optB88-vdW//rev-vdW-DF2 run on reaction Al(C2H5)(acac)* → Al(acac)* + C2H5* on Al/Cu-terminated θ-CuAl2(101), acac: acetylacetonate (remark: the same calculation in rev-vdW-DF2 missed its lab check) finished: E_a from the adsorbed reactant = 0.97 eV